{"compound": "EtOH adsorbed on bare α-Al2O3(0001)", "system": "molecularly adsorbed at 0.73 per nm²", "method": "r2SCAN+rVV10", "shortest bond from adsorbate O to surface Al [Å]": 1.90, "largest change in C-O bond length on adsorption [Å]": 0.047, "largest change in O-H bond length on adsorption [Å]": 0.011}
{"compound": "MeOH adsorbate on a clean NiAl(110) surface", "system": "molecularly adsorbed at 1.08 per nm²", "method": "r2SCAN+rVV10", "shortest bond from adsorbate O to surface Al [Å]": 2.00, "largest change in C-O bond length on adsorption [Å]": 0.030, "largest change in O-H bond length on adsorption [Å]": 0.012, "largest change in C-H bond length on adsorption [Å]": -0.008}
{"compound": "dmap adsorbed on Al-terminated θ-CuAl2(001) precovered with 2.7 dmap per nm²", "system": "1.83 nm² cell, dmap: 1-dimethylamino-2-propoxide", "method": "rev-vdW-DF2", "remark": "the surface itself rearranges; the layer rearranges into a higher form than its reference, and a lower one may exist; the search may have missed a lower arrangement of the layer", "shortest bond from adsorbate O to surface Al [Å]": 1.79, "longest C-C bond length within the adsorbate [Å]": 1.54, "C-O bond length within the adsorbate [Å]": 1.41, "longest C-N bond length within the adsorbate [Å]": 1.47}